Computed values

Calculations on the EI fragmentation GeH(CF₃) + e⁻ → [CF₃]⁺ + GeH + 2e⁻ (gas phase) with ωB97M-V//ωB97X-D3(BJ) (remark: not checked against measurements) yield a thermochemical threshold energy at 0 K of 11.65 eV.
With B2GP-PLYP-D3(BJ)//ωB97X-D3(BJ), we obtain for the gas-phase dissociative ionization e⁻ + SnH3(vinyl) → SnH3⁺ + C2H3 + 2 e⁻ (remark: not checked against measurements) a thermochemical threshold energy at 0 K of 10.81 eV.
With B2GP-PLYP-D3(BJ)//ωB97X-D3(BJ), we obtain for the gas-phase EI fragmentation pathway MoO₂ClBr + e⁻ → MoO₂Br + Cl⁺ + 2e⁻ (remark: not checked against measurements) a thermochemical threshold energy at 0 K of 17.26 eV.
Calculations on the gas-phase dissociative electron attachment e⁻ + BBr2I → BBr2 + I⁻ with PBE0-D3(BJ)//ωB97X-D3(BJ) (remark: not checked against measurements) yield a thermochemical threshold energy at 0 K of 0.41 eV.
With B2GP-PLYP-D3(BJ)//ωB97X-D3(BJ), we obtain for the gas-phase dissociative electron attachment e⁻ + GaF3(CO) → GaF3⁻ + CO (remark: not checked against measurements) a thermochemical threshold energy at 0 K of -1.28 eV.
Calculations on the gas-phase EI fragmentation pathway MoOBr + e⁻ → MoBr + O⁺ + 2e⁻ with r²SCAN-D4//ωB97X-D3(BJ) (remark: not checked against measurements) yield a thermochemical threshold energy at 0 K of 19.93 eV.
With r²SCAN-D4//ωB97X-D3(BJ), we obtain for the gas-phase EI fragmentation pathway CH₂I₂ + e⁻ → CH₂I + I⁺ + 2e⁻ a thermochemical threshold energy at 0 K of 12.36 eV.
With CCSD(T)//ωB97X-D3(BJ), we obtain for the gas-phase dissociative electron attachment e⁻ + Sb(vinyl)Cl2 → SbCl2 + C2H3⁻ (remark: not checked against measurements) a thermochemical threshold energy at 0 K of 2.17 eV.